Q: What does GGA-PBEsol give for TaNi2Cu (I4/mmm) (on the lattice of HfNi2Cu)?
A: The resistivity times mean free path, ρλ (mean over directions) is 19.40 10⁻¹⁶ Ω m², the resistivity times mean free path, ρλ (in the basal plane) is 21.06 10⁻¹⁶ Ω m² and the resistivity times mean free path, ρλ (along c) is 16.77 10⁻¹⁶ Ω m².

Task: estimate the GGA-PBEsol result for tetragonal Y2LuInO (P4/mmm).
Answer: phonon-limited resistivity at 300 K 29.5 μΩ cm

Task: estimate the DFT-LDA result for rhombohedral CsClF6 (R-3m) (ε_[11-20] = +1%, uniaxial).
Answer: volume 16.0 Å³ per atom

Q: What does PBEsol+D3(BJ) give for trigonal KGeO6I (P312)?
A: The electron effective mass is 0.63 electron masses.

Q: What does GGA-PBEsol give for orthorhombic Ca2ThS4 (Cmmm) (-4.5% uniaxial deformation along [001], cell otherwise fixed) (remark: without LO-TO splitting)?
A: The highest zone-center phonon is 287 cm⁻¹.

Task: estimate the HSE result for orthorhombic Ir2Pt (Immm) (in the Ir2Ni lattice).
Answer: calculated band gap 0.00 eV

Task: estimate the GGA-PBEsol result for monoclinic Ba3SrAu2O4I2 (Cm).
Answer: volume 26.8 Å³ per atom

Q: What does r²SCAN give for CsRbTe2 (Pmc21)?
A: The mean electronic relative permittivity is 4.934 and the long-wavelength refractive index (mean over directions) is 2.221.

Q: What does HSE give for tetragonal Tl2HgSiSe4 (I-42m) (biaxially strained by -1.5% in the (100) plane) (remark: without LO-TO splitting)?
A: The highest zone-center phonon is 409 cm⁻¹.

Task: estimate the SevenNet-l3i5 (machine-learned potential) result for tetragonal BaPtSi3 (I4mm).
Answer: lowest optical phonon at the zone centre (negative if imaginary) 89.29 cm⁻¹

Task: estimate the r²SCAN result for hexagonal TiNi2Ge (P63/mmc).
Answer: volume 12.9 Å³ per atom

Task: estimate the optPBE-vdW result for monoclinic HgCPN (P21/m).
Answer: volume 21.9 Å³ per atom

Task: estimate the r2SCAN+SOC result for tetragonal Mg3BN3 (P4/mmm) (remark: doubtful).
Answer: hole mass (harmonic mean over directions) 0.835 m_e

Q: What does GGA-PBEsol give for triclinic SrBO3 (P1)?
A: The lowest optical phonon at the zone centre (negative if imaginary) is 68.90 cm⁻¹, the mean electronic relative permittivity is 2.869 and the long-wavelength refractive index (mean over directions) is 1.694.

Task: estimate the rSCAN result for trigonal RbIrSe2 (P-3m1).
Answer: volume 24.4 Å³ per atom

Q: What does DFT-LDA give for tetragonal Cu4ZrS4 (I-42m)?
A: The formation energy is -0.70 eV per atom.